| crystal | space group | case | theory | remark | result |
|---|---|---|---|---|---|
| Y2GaAlN4 | Cm | - | PET-OMat-S+D3(BJ) (machine-learned potential) | - | volume 14.5 Å³/atom |
| H4CdZnO4 | P2/m | sheet, 1 layer | r²SCAN+D3(BJ) | - | calculated band gap 2.85 eV |
| monoclinic WTaGe2Si2 | C2/m, no. 12 | (100) face, 4.1 Å film | r²SCAN | doubtful: it includes the strain energy of another functional's geometry | surface energy 1.70 J/m2 |
| hexagonal MoZrN2 | P-6m2, no. 187 | - | PBEsol | - | energy of formation -1.11 eV/atom |
| PbSe | - | (110) film, about 15 Å thick, with Ge for the outermost Pb | LAK | - | electron affinity 4.95 eV |
| chalcopyrite CaGeN2 | - | (110) face, 7.7 Å film | PBE+D3(BJ) | - | ionization energy 4.27 eV |
| trigonal Cd6Te5Se | P31m, no. 157 | (10-10) face, 6.9 Å film | PBE | - | electron affinity 3.87 eV |
| RbKH2 | R-3m | neutral Rb vacancy, 28-atom cell | PBE | - | calculated widest gap near the Fermi level 3.228 eV; calculated gap between filled and empty levels 0.000 eV |
| ScAlN2 | Cm | neutral Sc vacancy (site 2 of 3), 36-atom cell | r²SCAN | - | mean outward shift of the defect site's first shell of neighbours 0.068 Å; largest shift of a host atom 0.193 Å |
| rock-salt HfN | Fm-3m | (001) surface, 20.4 Å film | PET-MAD-S 1.6 (machine-learned potential) | - | surface energy 1.43 J/m2 |
| In4AlGa3Se4Te4 | - | sheet | PBE0@PBE | doubtful | ionization energy 5.79 eV |
| orthorhombic ordered Ge1.5Si1.5N4 | Imm2, no. 44 | neutral vacant Si site (Va_Si) (4-fold site), 28-atom cell, from the pure elements | PBE | - | defect formation energy 8.52 eV |
| Li2CuP | P63/mmc | Cd substituting for Li, 1 in 16 | PBE | - | substitution energy 1.99 eV |
| rhombohedral GaInAsBi | R3m, no. 160 | (11-20) face, 8.9 Å film | WC | doubtful: it includes the strain energy of another functional's geometry | surface energy 0.44 J/m2 |
| trigonal MoTiN2 | P-3m1, no. 164 | (10-10) face, 4.9 Å film | PBEsol | - | work function 4.38 eV |
| trigonal ordered W0.5Mo0.5N | P3m1, no. 156 | O-for-N substitution (O_N) (site 2 of 4), 1 in 16 | PBE | - | density of states within about 0.4 eV of the Fermi level 0.435 states/eV per atom |